Simulation summary

[GGA-PBEsol] orthorhombic BaHg₂ (Imma), on the lattice of BaIn2: average nearest-neighbor distance ⟨dNN⟩ = 3.151 angstrom, mean distance between the mercury site and the 4 closest atoms = 3.054 angstrom
[GGA-PBEsol] rhombohedral LaInF₆ (R3̄): average nearest-neighbor distance ⟨dNN⟩ = 2.109 angstrom, mean distance between the indium site and the 6 closest atoms = 2.080 angstrom
[r²SCAN] alpha-silicon nitride, +4.5% shear strain between [0001] and [11-20]: average nearest-neighbor distance ⟨dNN⟩ = 1.726 angstrom, smallest first-neighbour distance of silicon = 1.708 angstrom, longest Si bond length in the first coordination shell = 1.761 angstrom
[r²SCAN] rhombohedral TiHf₂Nb₃C₃ (R3), on the lattice of TiTa2Nb3C3: average nearest-neighbor distance ⟨dNN⟩ = 2.165 angstrom, mean distance between the hafnium site and the 3 closest atoms = 2.233 angstrom